Simulation summary

We ran PBEsol on BiCuOTe (P4/nmm) and found that its bulk modulus is 78 GPa.